Calculations on tetragonal MgCdGe2P4 in I-4, No. 82 with DFT-PBE (remark: doubtful: it includes the strain energy of another functional's geometry) yield a mixing enthalpy with respect to I-42d CdGeP2 and I-42d MgGeP2 of -2.112 meV atom⁻¹.
With PET-MAD-S 1.6 (machine-learned potential), we obtain for a two-dimensional (2D) nanosheet of SnSiS2TeSe (remark: doubtful: the cell and its end members may not have kept one structure) a mixing energy relative to isostructural SnSiS2Se2 and SnSiS2Te2 sheets of -3.010 meV atom⁻¹.
With PET-MAD-S 1.6 (machine-learned potential), we obtain for a (110)-oriented cubic TiTaRe2 surface in Fm-3m, No. 225 (8.9 Å thick) a surface formation energy of 3.3 J/m^2.
Calculations on a neutral Cu vacancy in RuCuAl4 in I422 (24-atom cell) with DFT-PBE yield a D(E) averaged from about 0.4 eV below to about 0.4 eV above E_F of 0.502 states/eV per atom.